Calculations on Cu substituting for Si at the Σ11 (113)[1-10] symmetric tilt grain boundary in fluorite NiSi2 (substituting for Si 1.3 Å from the boundary plane, one solute atom per 0.72 nm²) with r2SCAN meta-GGA (remark: not checked against measurements) yield an energy of the segregated solute minus that of the solute on a substitutional site in bulk NiSi2 of 0.77 eV.

Calculations on S substituting for Si at the metastable form of the coincidence interface of Si-terminated NiSi2(111) with N-terminated TiN(111) (1 solute per 0.88 nm², 7:12 surface unit cell match, twist angle 10.9°, TiN strain -2.8% and -2.8%) with DFT (PBEsol) (remark: not checked against measurements; an idealized interface, with no sites tried inside the TiN; the clean interface may be only metastable) yield a segregation energy at the most stable site, relative to a substitutional site in bulk NiSi2 (negative = favorable segregation) of -1.09 eV.